Crystal	Symmetry	System	Theory	Lattice thermal conductivity along [001] at 300 K obtained by solving the BTE with r2SCAN force constants [W/m·K]	measured
CsRh5S8	C2/m	temperature: 300	r²SCAN	1.65	-
CdIn2SnP4	I-42m	temperature: 300	r2SCAN+rVV10	26.68	-
HoYO2(O2)	Cm	temperature: 300	r²SCAN	12.80	-
LaFe6Pd2TlSb24	P2	temperature: 300	r²SCAN	2.10	-
PbTiO3	Cmc21	temperature: 300	r²SCAN	6.01	PbTiO3 (P4mm): thermal conductivity 2 W/(m K) (single crystal)
ordered InAs0.25P0.75	P-43m	temperature: 300	r2SCAN+rVV10	40.76	-
RbTlGa2Te3	C2/m	temperature: 300	r2SCAN+rVV10	0.80	-
RbHg3Cd3GeAs3S12	R3	temperature: 300	r2SCAN+rVV10	0.42	-